crystal  method  remark  formation energy when neutral (from solid In) [eV]  formation energy when neutral (In-rich) [eV]  formation energy when neutral (Se-rich) [eV]
extra In atom at an interstitial site inside free-standing monolayer InSe  HSE06  the same atoms are lower as another defect; not checked against measurements  2.75  2.75  4.04